DFT results

hydrogen-covered 2×1 silicon (001) surface, band of the bend of SiH bonded to B and two Si (mixed with the wag of BH2 bonded to two Si; the lower in wavenumber of 2 such; one mode per cell) at the reacting site after the step BH3(g) + H* → BH2* + H2(g) (at a surface Si atom), A_cell = 2.4 nm² / r²SCAN+rVV10 (remark: not checked against measurements; this method's intensities are noisy on Si and Ge, and weak ones by twofold or more; the product may have lower forms) / per-cell infrared absorption intensity for light polarized normal to the surface 0.5 km/mol
a-SiO2 terminated by OH at an areal density of 4.1 nm⁻², band of the symmetric Si-Cl stretch of Cl bonded to Si (mixed with the torsion of OH bonded to Si; skeletal bend at Si bonded to two Cl and two O; one mode per cell) at the reacting site after the step O-H* + O-SiCl3* → (O)2SiCl2* + HCl (earlier: SiCl4 binds at O-H and loses Cl as HCl), A_cell = 1.5 nm² / r²SCAN+rVV10 (remark: not checked against measurements; one small patch, and a learned potential made the glass; the product may have lower forms; less sure, as it couples to atoms that were held) / per-cell infrared absorption intensity for light polarized normal to the surface 36 km/mol